Calculated properties

Compound	System	Functional	Remark	Initial-state ΔBE(O 1s) vs. the O mean in the defect-free film [eV]	O 1s binding energy shift without final-state effects, relative to the same atom in the absence of the defect [eV]
amorphous In-Ga-Zn-O (In:Ga:Zn = 3:1:2)	O atom (bonded to 2 In, 1 Ga and 1 Zn; 3.91 Å from the defect) at interstitial H (charge +1; as a hydroxyl; nearest metals Zn at 2.4 Å, Zn at 2.5 Å, Zn at 2.7 Å, Zn at 2.8 Å and Ga at 3.1 Å)	r²SCAN	not checked against measurements; a learned potential made the glass; without the cell's charged background, about 0.2 eV higher per unit of positive charge; with the core hole its sign may differ	0.12	0.02
amorphous indium gallium oxide with an atomic In:Ga ratio of 1:1	O atom (bonded to 2 In and 1 Ga; 3.93 Å from the defect) at an O vacancy (charge +2; the missing O was bonded to 1 In and 2 Ga; nearest metals Ga at 1.8 Å, Ga at 2.3 Å, In at 2.5 Å, In at 3.1 Å and In at 3.4 Å)	r²SCAN	not checked against measurements; a learned potential made the glass; without the cell's charged background, about 0.2 eV higher per unit of positive charge; with the core hole its sign may differ	-0.02	0.13
amorphous In-Ga-Zn oxide (In:Ga:Zn = 2:3:1)	O atom (bonded to 3 In; 2.80 Å from the defect) at interstitial H (charge -1; as H on metal; nearest metals Ga at 1.6 Å, In at 2.0 Å, Zn at 3.0 Å, Ga at 3.1 Å and In at 3.5 Å)	r²SCAN	not checked against measurements; a learned potential made the glass; usually not the lowest form at this charge; includes a lasting rearrangement of the glass; without the cell's charged background, about 0.2 eV higher per unit of positive charge; with the core hole its sign may differ	-0.32	0.12
amorphous indium gallium oxide with an atomic In:Ga ratio of 1:5	O atom (bonded to 1 In and 2 Ga; 3.69 Å from the defect) at interstitial H (charge -1; as a hydroxyl; nearest metals Ga at 2.3 Å, Ga at 2.8 Å, Ga at 2.8 Å, Ga at 2.8 Å and Ga at 3.2 Å)	r²SCAN	not checked against measurements; a learned potential made the glass; the structure isn't a minimum in HSE06; metals trap two of the electrons, and in HSE06 such forms are almost never as stable as charge +1; without the cell's charged background, about 0.2 eV higher per unit of positive charge; with the core hole its sign may differ	-0.54	-0.09